DFT results

formula & symmetry & system & functional & remark & result \\
\hline
hexagonal NbS & #187 & - & DFT-r2SCAN & without LO-TO splitting & top zone-centre optical mode 366 cm-1 \\
MgTaPt6 & Cmmm & - & DFT-r2SCAN & - & enthalpy of formation -0.64 eV/atom \\
Ga4PAs2Sb & R3m & - & DFT-r2SCAN & - & enthalpy of formation -0.37 eV/atom \\
quaternary Heusler CrFeCoGe & #216 & - & DFT (LDA) & - & electronic DOS in a window of about ±0.2 eV centered on the Fermi energy 0.803 states/eV per atom; avg. Fermi velocity vF 1.424 10⁵ m/s; spin polarization ratio near the Fermi energy 95.74 %; largest local spin magnetic moment μ_spin 1.579 μB \\
RbIrTe2 & P-3m1 & - & DFT-PBEsol & - & θD^el 206.8 K \\
orthorhombic Ti4ZnCoN2 & #38 & +2.4% biaxial strain in the (010) plane, other dimensions held & HISS & - & calculated energy band gap 0.00 eV \\
tetragonal Zr3Sc2Zn & #123 & - & PET-OMAD-S (machine-learned potential) & - & Voigt–Reuss–Hill shear modulus 32.13 GPa; modulus of elasticity (Hill average) 84.06 GPa; second-order elastic constant C11 113.6 GPa; second-order elastic constant C12 41.77 GPa; second-order elastic constant C13 62.06 GPa; second-order elastic constant C33 98.97 GPa \\
rhombohedral Ag2SnCdCl6 & #146 & - & DFT-r2SCAN & - & enthalpy of formation -0.98 eV/atom \\
layered LiNbO2 & - & -2% uniaxial strain along [11-20] & r2SCAN+D3(BJ)-ATM & - & calculated energy band gap 1.72 eV \\
monoclinic SiSe2F5 & #12 & - & rVV10 & - & bulk modulus 36 GPa \\
Ti6AgSb2 & P-62m & - & PET-OMAD-S (machine-learned potential) & without LO-TO splitting & top zone-centre optical mode 272 cm-1 \\
orthorhombic BaSrCdAs2 & #36 & on the lattice of BaSrMgAs2 & DFT-r2SCAN & - & lowest ω_opt(Γ) (< 0 if imaginary) 61.53 cm-1 \\
cubic In3Ga & #221 & - & BEEF-vdW & doubtful & avg. Fermi velocity vF 9.339 10⁵ m/s \\
tetragonal BeO & #87 & - & RPA@r2SCAN & - & ΔE relative to the ZB phase 108.3 meV per atom \\
rhombohedral K5AuP2 & #166 & - & DFT-r2SCAN & - & enthalpy of formation -0.49 eV/atom \\
orthorhombic B5N3As2 & #44 & on the lattice of B5N3P2 & rSCAN & - & reflectivity R(λ = 589 nm) 20.49 %; imaginary part of the refractive index at 589 nm 0.073; index of refraction at 193 nm 3.406; imaginary part of the refractive index at 193 nm 1.288 \\